Simulation summary

Q: What does r²SCAN + harmonic transition-state theory give for Cl migration by the interstitial mechanism in Hf (P63/mmc) (in the fastest direction, within the (001) plane, under 1 bar each of HCl and H2, as if the solution stayed dilute and no compound formed) (remark: not checked against measurements)?
A: The log₁₀ of the permeability Φ (atoms m⁻¹ s⁻¹) at 100 °C is -13.5, the log₁₀ of the permeability Φ (atoms m⁻¹ s⁻¹) at 400 °C is 0.3 and the log₁₀ of the permeability Φ (atoms m⁻¹ s⁻¹) at 800 °C is 6.8.

Task: estimate the HSE06 hybrid DFT result for a V_As–O complex near the interface of Al2O3 with As-terminated GaAs(001) (at a depth of 0.7 Å in GaAs, measured from interface 1 between its upper As-terminated (001) face and Al2O3) (remark: one site in one model; this method missed its lab check).
Answer: a_iso (69Ga, atom with the most spin, q = 0) 323.5 MHz

Task: estimate the r2SCAN meta-GGA result for Ar(i) in Ti2AlC (No. 194) (minimum-energy Ar site, neighbors: 2 Ti and 3 Al, with Al dislodged from host lattice sites).
Answer: d_min(Ar-Ti) 2.35 Å, d_min(Ar-Al) 2.59 Å and off-centre distance of argon from the closest ideal aluminum site (vacated) 1.76 Å

Q: What does LAK on r²SCAN geometries give for GaAs (F-43m) with F on 6.25% of the As sites (1.4×10²¹ cm⁻³) (neutral dopants in a periodic supercell, undoped r2SCAN lattice parameters, C_2v site symmetry, without SOC) (remark: not checked against measurements; the host is distorted throughout the cell)?
A: The ΔE_V on doping (host-core aligned) is -0.167 eV, the fraction of spectral weight preserved at the valence band edge is 75 %, the projection of the VBM state onto F is 0.7 %, the E_C(doped) − E_C(undoped) with the host cores aligned is 0.069 eV, the spectral weight retained by the conduction band edge is 50 % and the F character of the CBM is 0.3 %.